First-principles data

PET-OMAD-S (machine-learned potential) run on calcium cadmium zinc sulfide (CaCd2Zn2S5) in #160 finished: volume = 23.4 Å³ per atom
LAK run on calcium scandium tantalum oxide (Ca2ScTaO6) in #123 finished: formation energy = -3.38 eV per atom